First-principles data

Crystal; Space group; Case; Method; Remark; Effective mass of electrons [m_0]; measured
YGaAl2N4; C2/m; -1% uniaxial strain along [100]; DFT (r2SCAN); -; 0.48; -
strontium silver oxide (SrAg2O2); I41/amd, tetragonal; -; DFT (r2SCAN); -; 0.87; -
ordered GaP0.2As0.8; R3m, rhombohedral; biaxial ε∥ = +1.5%, (0001) plane; DFT (PBEsol); -; 0.03; -
ordered Sc0.5In0.25Al0.25N; P2/m, monoclinic; biaxial ε∥ = -1%, (010) plane; DFT (PBE); doubtful; 0.52; -
PHF2; P212121, orthorhombic; -2.25% biaxial (001) strain at constant perpendicular cell length; rev-vdW-DF2; doubtful; 0.93; -
alpha-Si3N4; -; -0.8% axial strain in the [0001] direction; DFT (PBEsol); -; 0.68; Si3N4 (amorphous): electron mass = 0.5 m_e (film, approximate value)
SnGeO3; C2/m, monoclinic; biaxial ε∥ = -0.75%, (001) plane; vdW-DF-cx; -; 0.45; -
Zr3Hf2O10; C2/m; -; DFT (LDA); -; 0.81; -